Computed values

Fe6Ti4O15 in P-1
functional: r2SCAN+U
density ρ: 4.84 g/cm3
energy above the lowest-energy combination of other phases: 4 meV atom⁻¹

Zn3BeTe4 in P-43m
functional: r2SCAN+rVV10
density ρ: 5.56 g/cm3
energy above the lowest-energy combination of other phases: 11 meV atom⁻¹
cohesive energy: 2.86 eV atom⁻¹

GdRh4B4 in P4_2/nmc
functional: r²SCAN
density ρ: 9.65 g/cm3
energy above the lowest-energy combination of other phases: 25 meV atom⁻¹
cohesive energy: 6.21 eV atom⁻¹
DOS(E_F): 0.47 per eV per atom

Ta2Te3 in C2/m
functional: optB86b-vdW
density ρ: 9.44 g/cm3
energy above the lowest-energy combination of other phases: -11 meV atom⁻¹
DOS(E_F): 0.48 per eV per atom

Sc2Hf3N4 in C2/m
functional: r²SCAN
density ρ: 9.82 g/cm3
energy above the lowest-energy combination of other phases: 77 meV atom⁻¹
cohesive energy: 7.00 eV atom⁻¹
DOS(E_F): 0.33 per eV per atom

YBiSe2 in R-3m
functional: r2SCAN+rVV10
density ρ: 6.15 g/cm3
energy above the lowest-energy combination of other phases: 175 meV atom⁻¹
cohesive energy: 4.36 eV atom⁻¹
DOS(E_F): 0.18 per eV per atom

Na3Cu2FeO6 in C2/m
functional: r2SCAN+U
density ρ: 4.57 g/cm3
energy above the lowest-energy combination of other phases: 58 meV atom⁻¹

K2CN2 in C2/m
functional: optB86b-vdW
density ρ: 2.22 g/cm3
energy above the lowest-energy combination of other phases: -149 meV atom⁻¹

BiSb3S6 in P2_1/m
functional: r2SCAN+rVV10
density ρ: 5.14 g/cm3
energy above the lowest-energy combination of other phases: 2 meV atom⁻¹
cohesive energy: 3.29 eV atom⁻¹

Ti6C5 in C2/m
functional: r²SCAN
density ρ: 4.72 g/cm3
energy above the lowest-energy combination of other phases: -23 meV atom⁻¹
cohesive energy: 7.00 eV atom⁻¹
DOS(E_F): 0.27 per eV per atom

Hf7Rh3 in P6_3mc
functional: r²SCAN
density ρ: 12.83 g/cm3
energy above the lowest-energy combination of other phases: 51 meV atom⁻¹
cohesive energy: 6.66 eV atom⁻¹
DOS(E_F): 0.94 per eV per atom

orthorhombic Cu2CdGeS4
functional: r2SCAN+rVV10
density ρ: 4.68 g/cm3
energy above the lowest-energy combination of other phases: -4 meV atom⁻¹
cohesive energy: 3.76 eV atom⁻¹
observed: density 4.6 g/cm³ (orthorhombic, calculated from X-ray cell)